CaAu6Zn6 (C2/m), neutral V_Zn center (site 2 of 2), supercell size: 26 atoms, reference: pure elements by HSE06 (remark: doubtful: it includes the strain energy of another functional's geometry) -> formation energy 0.8 eV
(001)-oriented Al5S8 surface (F-43m), 14.7 Å thick layer by GGA-PBEsol -> work function 6.1 eV
NaCu2H2Se2O10 (C2/m), neutral O vacancy (site 2 of 4), 34-atom cell by r²SCAN -> mean outward shift of the defect site's first shell of neighbours 0.428 Å, largest shift of a host atom 1.432 Å
KVS2O8 (C2/m), neutral V interstitial, 36-atom cell by r²SCAN -> largest shift of a host atom 0.452 Å
Ca3Cu2Mn2As4 (P-3m1), Bi_As center (3-fold site), 1/12 substitution by GGA-PBEsol -> substitution energy 1.4 eV
Mn3FeAl2B4 (Cm) by GGA-PBEsol -> magnetic moment 0.3 μB/atom
(11-20)-oriented InAsF6 surface (R-3), 7.6 Å thick layer by GGA-PBEsol -> calculated band gap 3.7 eV
(010)-oriented LaY2RhPd2Sn3 surface (Amm2), 6.5 Å thick layer by r²SCAN -> work function 3.3 eV
CaIrIn4 (Pmma) by HSE06 -> calculated band gap 0.0 eV
(10-10)-oriented In2AlAs3 surface (P63mc), 7.3 Å thick layer by HSE06 -> mean distance to the nearest neighbour 2.523 Å, distance between the film's outermost nuclei 5.610 Å, shortest distance between two atoms 2.372 Å
ScRh2Si2 (I4/mmm), (100) surface, 3.9 Å film by HSE06 (remark: doubtful: it includes the strain energy of another functional's geometry) -> surface energy 2.0 J/m2
SrZn2GeSi (I4mm), neutral Ge_Si center, supercell size: 25 atoms, reference: pure elements by SevenNet-l3i5 (machine-learned potential) -> formation energy -0.2 eV
(001)-oriented Sc2MoO6 surface (P42/mnm), 18.5 Å thick layer by HISS -> calculated smallest direct gap 3.696 eV
Ir3B2 (Fdd2), neutral He_i center, Ir-rich case, periodic cell with 30 atoms by r²SCAN -> formation energy 3.9 eV
(100)-oriented In3BiSe surface (P21/m), 13.0 Å thick layer by GGA-PBEsol -> work function 4.5 eV
AuCoS2 (P63/mmc), Pb_Co center, 1/8 substitution by r²SCAN -> substitution energy 2.9 eV
PdAu2Sn3 (R-3c) by SOGGA -> density of states within about 0.4 eV of the Fermi level 0.361 states/eV per atom
Pb4Sn4Se2Te5S (C2/m) by PET-OMAD-S (machine-learned potential) -> volume 30 Å³/atom
(010)-oriented Mg3ZnO4 surface (Cm), 6.6 Å thick layer by MACE-MPA-0 (machine-learned potential) -> surface energy 1.2 J/m2
Sc2Ni3Ge (P63/mmc) by r²SCAN -> formation energy -0.7 eV/atom
Sr2Cu2CoO2Se2 (I4/mmm), Mg_Cu center, 1/8 substitution by r²SCAN -> density of states within about 0.4 eV of the Fermi level 0.135 states/eV per atom, spin polarisation near the Fermi level -47.16 %, net spin moment of the cell 8.139 μB, largest spin moment on one atom 2.355 μB
GaAs (P42/mnm), Bi_As center, 1/16 substitution by r²SCAN -> substitution energy 1.3 eV
RbAuBr4 (P21/c) by mBEEF -> calculated band gap 2.0 eV
Cs2AgAuCl4F2 (Fmmm) by GGA-PBEsol -> volume 26 Å³/atom